DFT results

Compound	Symmetry	Theory	Result
trigonal ThScI6	P-31m, no. 162	r2SCAN+rVV10	occupied I 5p band center relative to the valence band maximum -3.16 eV
monoclinic AcBa2KS4	P2/m, no. 10	r2SCAN+rVV10	occupied Ac 5f band center relative to the valence band maximum -2.12 eV; per-atom electron population of the occupied S(3p) states 5.2; occupied S 3p band center relative to the valence band maximum -1.15 eV
KTlGeSe3	C2/m	r2SCAN+rVV10	occupied Ge 4s band center relative to the valence band maximum -9.36 eV; per-atom electron population of the occupied Ge(4p) states 2.3; per-atom electron population of the occupied Se(4p) states 4.6; occupied Se 4p band center relative to the valence band maximum -1.89 eV
triclinic AlHg2KBr4	P1, no. 1	r2SCAN+rVV10	occupied Br 4p band center relative to the valence band maximum -3.34 eV
AcSeCl	Pnma	r2SCAN+rVV10	occupied Cl 3p band center relative to the valence band maximum -4.01 eV
monoclinic CdAg2GeTe3Se	Cm, no. 8	r2SCAN+rVV10	occupied Se 4p band center relative to the valence band maximum -3.25 eV
trigonal MoTlRbBr6	P-31c, no. 163	r2SCAN+U+rVV10	occupied Mo 4d band center relative to the valence band maximum -3.07 eV; per-atom electron population of the occupied Br(4p) states 5.4; occupied Br 4p band center relative to the valence band maximum -2.29 eV
monoclinic InLiCsBr3	P2_1/m, no. 11	r2SCAN+rVV10	occupied Br 4p band center relative to the valence band maximum -2.28 eV
CsBi2S4	P-1	r2SCAN+rVV10	occupied S 3p band center relative to the valence band maximum -2.27 eV
Pb3HgI6Br2	C2/m	r2SCAN+rVV10	occupied I 5p band center relative to the valence band maximum -1.42 eV; per-atom electron population of the occupied Br(4p) states 5.4; occupied Br 4p band center relative to the valence band maximum -1.97 eV
orthorhombic InCaRbTe3	Cmcm, no. 63	r2SCAN+rVV10	occupied Te 5s band center relative to the valence band maximum -10.23 eV; per-atom electron population of the occupied Te(5p) states 4.8; occupied Te 5p band center relative to the valence band maximum -1.60 eV
monoclinic SnBaCl6	Cc, no. 9	r2SCAN+rVV10	occupied Cl 3p band center relative to the valence band maximum -1.33 eV
Cs2KPuBr5	Cmc21	r2SCAN+U	occupied Pu 5f band center relative to the valence band maximum -0.40 eV; per-atom electron population of the occupied Br(4p) states 5.6; occupied Br 4p band center relative to the valence band maximum -4.72 eV
K2CaNpSe4	P2/m	r2SCAN+rVV10	occupied Se 4p band center relative to the valence band maximum -1.54 eV
orthorhombic In2CuS4	Imma, no. 74	DFT (r2SCAN)	occupied S 3p band center relative to the valence band maximum -2.71 eV
K3NaTl2I6	C2/m	r2SCAN+rVV10	occupied I 5p band center relative to the valence band maximum -1.20 eV